First-principles data

crystal, space group, case, functional, calculated band gap [eV]
C3H6NSb, C2/c, 3 GPa, rVV10, 3.18